Task: estimate the DFT-r2SCAN result for Sr2OIBr in Ima2 ((100) in-plane biaxial strain of +1.5%) (remark: without LO-TO splitting).
Answer: highest zone-center phonon frequency 474 cm⁻¹

Q: What does r2SCAN+rVV10 give for Cs2PbBr6 in Fm-3m?
A: The volume is 36 Å³ per atom.

Q: What does DFT-r2SCAN give for Ba2Zn4Bi3P in C222 (+1.5% biaxial strain in the (001) plane)?
A: The volume is 27 Å³ per atom.

Task: estimate the DFT-r2SCAN result for WIr2 in Cmcm.
Answer: theoretical band gap 0.0 eV